Q: What does PBEsol ΔSCF on r²SCAN+rVV10 geometries give for a surface Co atom (bonded to 6 Si, and to C of the adsorbate; 0.1 Å below the adsorbate-free surface's top heavy atom) beside intact adsorbed CoCp(CO)2 on clean Si-Co-Si trilayer-terminated CoSi2(111) (areal coverage of 0.91 per square nanometer) (remark: its lab check passed, but had no case like this; partly dissociated, with a bond stretched by over 18%; its calibration, in a metal, may not carry over)?
A: The core-level Co 2p3/2 binding energy (from the Fermi level, calibrated to one measured line) is 778.88 eV.